Computed values

A (1 1 0) slab of WMoGe4 (space group P4/mmm) (film 11.7 angstroms in thickness) was studied in hybrid DFT (HSE06), where its density of states within about 0.2 eV of the Fermi energy equals 0.433 states/eV per atom.
Ti3WNi2 (space group P4/mmm) was studied in DFT (PBEsol), where its cell volume per atom equals 14 Å³/atom.
A (1 1 0) slab of Mn3Co (space group Fm-3m) (film 6.0 angstroms in thickness) was studied in DFT (r2SCAN), where its magnetic moment per atom equals 3.3 μB/atom.
A (11-20) slab of C40 tantalum disilicide (space group P6422) (film 10.3 angstroms in thickness) was studied in DFT (PBEsol), where its surface energy equals 2.5 J m⁻².